Computed values

[ωB97M-V/SMD//B3LYP-D4] wet-etch step in which aqueous HF2⁻ breaks the Zr-O bond of the ZrO2 cluster model Zr(OH)3-OZr(OH)3, 2 additional explicit water molecules, 1 M etchant, pathway in which the metal first binds the incoming group (remark: this method missed its lab check; the metal has fewer neighbors than in many solids, so may react far more easily than its film; the metal may hold too few waters; ωB97M-V's barriers on metals are below measured ones; forms with a further bridge, which can be much lower, were left out): free energy of activation ΔG_act (25 °C, max. rise from reactants or any prior minimum) = 61.2 kJ mol⁻¹, lg(k/s⁻¹) per bond from Eyring theory at 25 °C and c(etchant) = 1 mol/L = 2.1
[LAK on r2SCAN geometries] amorphous In-Zn-O with In:Zn = 1:5, O atom (bonded to 1 In and 3 Zn; 3.32 Å from the defect) at an O vacancy holding two H (charge 0; as two H on metals; the missing O was bonded to 2 In and 2 Zn; nearest metals Zn at 2.1 Å, Zn at 2.1 Å, In at 2.2 Å, In at 2.8 Å and Zn at 3.2 Å) (remark: such values missed their lab check; a learned potential made the glass): ¹⁷O quadrupolar coupling constant C_Q = 1.50 MHz
[transition-state theory on PBEsol with r2SCAN+rVV10's prefactor] one adsorbed zirconium atom at a step with a triangular microfacet (B type) on the (111) surface of aluminum (remark: the same calculation in r2SCAN+rVV10 missed its lab check on barriers; the search for paths was incomplete; a lower site may have been missed; the adatom is metastable, as it's lower once it enters or rearranges the surface; a saddle lies slightly off the traced path): rate constant k(25 °C) per path for descent of the step by hopping = 3.9e-05 s⁻¹, rate constant k(100 °C) per path for descent of the step by hopping = 0.088 s⁻¹, rate constant k(250 °C) per path for descent of the step by hopping = 600 s⁻¹, rate constant k(400 °C) per path for descent of the step by hopping = 79000 s⁻¹
[harmonic transition-state theory on r2SCAN+rVV10//rev-vdW-DF2] reaction AlCl3* → AlCl2* + Cl* on Al-terminated θ-CuAl2(001) precovered with 2.2 dmap per nm², 1.83 nm² cell, dmap: 1-dimethylamino-2-propoxide (remark: the same calculation in rev-vdW-DF2 missed its lab check on clean surfaces' barriers; the layer rearranges into a higher form than its reference, and a lower one may exist; may be too fast, as any rise to the separated fragments isn't counted): log10 of the probability of reaction per impinging gas molecule at 300 °C, provided the layer does not block it = 0.0
[rev-vdW-DF2//r2SCAN+rVV10] α-cristobalite SiO2(101) terminated by 4.9 non-geminal single silanol groups per nm², reaction O-GeMe3* + O3 → O-GeMe2(OOOMe)* (oxidant's insertion; following O-H* + GeMe4 → O-GeMe3* + CH4; the grafted Ge is bonded to one O of the surface), 1.63 nm² surface cell (remark: not checked against measurements; one determinant describes ozone poorly): barrier height referenced to the adsorbed state = 0.95 eV, ETS − E(separated reactants) = 0.72 eV, activation energy of the reverse reaction = 2.95 eV, effective energy barrier (largest climb from any state to any later state on the path) = 0.95 eV
[r2SCAN molecular dynamics] bare Mo(110) surface, one impact of a neutral 25 eV Ne atom, impacting along the normal, in-plane distances 0.87 Å from the uppermost Mo and 0.84 Å from an Mo 2.1 Å below the top, at 0 K (remark: one trajectory, not a mean): maximum depth d_max of Ne below the topmost host atom (negative above it) = -0.83 Å, minimum over time of the distance from the projectile to the nearest Mo atom = 1.41 Å, maximum recoil energy of any Mo target atom = 6.89 eV
[HSE06 ΔSCF on r2SCAN geometries] ZrHfO4 [Pc], complex formed by aluminum at the zirconium position and tantalum at the hafnium position (Al_Zr–Ta_Hf), polar orthorhombic phase, Hf and Zr in alternate (001) planes, charge 0, atom: O with 1 Ta at 1.94 Å, 1 Zr at 2.06 Å and 1 Hf at 2.17 Å, 1.9 Å from the defect (remark: such values missed their lab check): O 1s binding energy shift with respect to the corresponding site in the pristine bulk = -0.17 eV, O 1s core-level binding energy shift relative to the average over O sites in the perfect crystal = 0.06 eV
[HSE06 on r2SCAN geometries] amorphous In-Zn-O with In:Zn = 1:1, O atom (bonded to 1 In and 3 Zn at 1.91 to 2.17 Å), sample 5, generated by quenching, no defect introduced (remark: such values missed their lab check; a learned potential made the glass): ¹⁷O quadrupolar coupling constant C_Q = 1.82 MHz
[LDA] ZrO2, orthorhombic Pbca, antipolar, V_O site fraction 3.12%, uncompensated, Zr32O62 supercell in its lowest-energy orientation, clamped to the 0% biaxially strained (001) plane of the polar phase (remark: not checked against measurements): smallest pseudocubic lattice constant = 4.984 Å, pseudocubic lattice parameter bpc, with apc ≤ bpc ≤ cpc = 5.017 Å, maximum pseudocubic lattice parameter = 5.212 Å
[HSE06 + Boltzmann transport with a constant mean free path] Cd2La3As6 [C2/m], r2SCAN-relaxed structure, b < c < a (remark: not checked against measurements): transverse orbital magnetoresistance ratio averaged over three axes for field times mean free path of 100 T nm = 4.5 %, transverse orbital magnetoresistance ratio averaged over three axes for field times mean free path of 1000 T nm = 120 %, ordinary (orbital) longitudinal magnetoresistance averaged over three axes at a field–mean-free-path product of 100 T nm = 4.2 %, ordinary (orbital) longitudinal magnetoresistance averaged over three axes at a field–mean-free-path product of 1000 T nm = 86 %
[r2SCAN+rVV10//rev-vdW-DF2] Ir(CH2CHCH2) adsorbed on Al/Ir-terminated IrAl(110) precovered with 5.9 AlCl per nm², 1.02 nm² cell (remark: the same calculation in rev-vdW-DF2 missed its lab check on clean surfaces; an adsorbed state may be short-lived): energy of formation from Ir(s), CH4(g) and H2(g) = 1.85 eV, adsorption energy difference from the bare surface (positive if weaker) = -1.44 eV
[harmonic transition-state theory on rev-vdW-DF2] CH3N(CH3)CH2CH2NCH3(ads) → CH3N(CH3)CH2CHNCH3(ads) + H(ads) on Al-terminated Ni2Al3(10-11) (remark: this method missed its lab check on barriers): log10 of the forward rate coefficient in s⁻¹ at 200 °C = 0.7, log10 of the forward rate coefficient in s⁻¹ at 300 °C = 3.1, log10 of the forward rate coefficient in s⁻¹ at 400 °C = 4.7, log10(k_rev/s⁻¹) at 300 °C, per site at unit coverages = -0.7
[rev-vdW-DF2] Al(CH3)3 adsorbed on Al-terminated Al3Ti(110) precovered with 15.0 F per nm², 1.4 nm² cell (remark: the surface itself rearranges; the layer has a lower arrangement that the search missed; may include a further rebuilding of the surface): maximum Al-C bond length within the adsorbate = 1.99 Å
[r2SCAN] B-Ta2O5, platinum at the tantalum position (Pt_Ta) (remark: the spin is unsure): number of unpaired spins in charge state -5 = 0.0
[r2SCAN] Si-site vacancy in the interface region of SiO2 on a 4H-SiC(1-100) substrate, distance to interface 1: 3.7 Å, within 4H-SiC, site coordination: 4 C (remark: one site in one model; the defect moves or rebonds away from this site; the same calculation in HSE06 missed its lab check): U_eff = E(q+1) + E(q−1) − 2E(q) at q = +1 = 0.77 eV, U_eff = E(q+1) + E(q−1) − 2E(q) at q = 0 = -0.43 eV, U_eff = E(q+1) + E(q−1) − 2E(q) at q = -1 = 0.72 eV
[HSE06 on r2SCAN geometries] amorphous oxide with a metal composition of In:Ga:Zn = 5:1:6, O atom (neighbours In at 2.16 Å (which has 5 O), In at 2.16 Å (5 O), In at 2.26 Å (5 O), In at 2.27 Å (6 O); 2.71 Å from the defect) at an O vacancy (charge +2; the missing O was bonded to 3 In; nearest metals In at 2.1 Å, In at 2.3 Å, In at 2.4 Å, In at 3.0 Å and In at 3.2 Å) (remark: such values missed their lab check; a learned potential made the glass): ¹⁷O quadrupolar coupling constant C_Q = 1.00 MHz, quadrupole asymmetry parameter η = 0.11
[PBEsol ΔSCF on r2SCAN+rVV10 geometries] amorphous InGaZnO4 with 6.9 OH groups/nm², C atom (in C6H17HfN2O; bonded to 3 H and N; C-N 1.47 Å) of the adsorbed product of the step O-Hf(NEtMe)3* + H2O → O-Hf(NEtMe)2(OH)* + HNEtMe (earlier: Hf(NEtMe)4 binds at O-H and loses NEtMe as HNEtMe), areal coverage of 0.86 per square nanometer (remark: not checked against measurements; one small patch, and a learned potential made the glass; the surface is metastable, as it has a lower form; the product may have lower forms): core-level shift of C 1s, referenced to C bonded to 3 H and N in isolated Hf(NEtMe)4, mean of 4 such atoms = -0.81 eV
[r2SCAN] 4H-SiC [P63mc], Mg on Si's site next to Si on C's site, in its lowest form at each charge (remark: not checked against measurements): lowest principal value of the elastic dipole tensor for q = -1, EF = E_VBM (positive = expansive) = 16.7 eV, intermediate principal value of the force dipole tensor (elastic dipole, positive for dilation of the crystal) in the -1 charge state, EF at the valence band top = 34.8 eV, most positive principal value of the elastic dipole tensor for charge state -1, Fermi level pinned at the VBM (positive for an expansive defect) = 34.8 eV
[HSE06] amorphous-Al2O3/bixbyite-In2O3(001) stack, added W atom (bonded to 6 O at 1.76 to 2.67 Å; 1.1 Å into the bixbyite In2O3 from the interface) at W on In's site with added H (charge +4; at the interface) in a stack (remark: one small model of the interface; includes a wider rearrangement of the stack): IAO atomic charge of tungsten in the electronic ground state = 2.06 e
[r2SCAN with a full core hole] amorphous Ga-Zn-O with Ga:Zn = 2:1, O atom (of those within 4 Å) whose 1s level changes most at an O vacancy (charge 0) (remark: such values missed their lab check; a learned potential made the glass; some sites include a lasting rearrangement of the glass): standard deviation (1σ) of the O K-edge absorption centroid shift over 32 sites = 0.17 eV, site-averaged oxygen K-edge X-ray absorption centroid shift (11 sites bonded to 2 gallium and 1 zinc atoms, each referenced to the same atom without the defect) = 0.11 eV, per-atom defect-induced shift of the O K-edge centroid, averaged over the 13 O sites coordinated by 3 Ga = 0.02 eV, site-averaged oxygen K-edge X-ray absorption centroid shift (3 sites bonded to 1 gallium and 3 zinc atoms, each referenced to the same atom without the defect) = -0.20 eV
[r2SCAN] amorphous In-Zn oxide (In:Zn = 5:1), In atom (bonded to 6 O at 2.10 to 2.49 Å), defect-free, quenched sample 3 (remark: such values missed their lab check, which had only other elements; a learned potential made the glass): C_Q (e²qQ/h) of ¹¹⁵In = 322 MHz, quadrupole asymmetry parameter η = 0.49
[LAK on r2SCAN geometries] amorphous In-Ga-O with In:Ga = 1:1, O atom (bonded to 2 In and 1 Ga; 3.79 Å from the defect) at interstitial H (charge -1; as a hydroxyl; nearest metals Ga at 2.4 Å, Ga at 2.6 Å, Ga at 2.6 Å, In at 2.7 Å and In at 3.4 Å) (remark: such values missed their lab check; a learned potential made the glass; metals trap two of the electrons, and in HSE06 such forms are almost never as stable as charge +1): ¹⁷O quadrupolar coupling constant C_Q = 3.99 MHz
[HSE06 at r2SCAN's lattice] zincblende GaAs [F-43m], complex formed by nitrogen at the arsenic position and sulfur at the arsenic position (N_As–S_As), charge +1, Cs symmetry, local vibrational mode: the 3rd highest of 3 (remark: the cell may be too small): harmonic frequency calculated in the 64-atom host supercell with one k-point = 438 cm⁻¹
[HSE06 ΔSCF on r2SCAN+rVV10 geometries] hydroxylated (0001) surface of wurtzite ZnO with 5.6 bridging OH groups per nm², Si atom (bonded to 3 H and Si, and to O of the surface) of intact adsorbed Si2H6, areal coverage of 0.92 per square nanometer (remark: not checked against measurements; the slab has an unscreened polarization field; at best metastable, as a reacted form is lower; a bond of the surface opens): Si 2p3/2 binding energy shift relative to Si bonded to 3 H and Si in gas-phase Si2H6 = -2.29 eV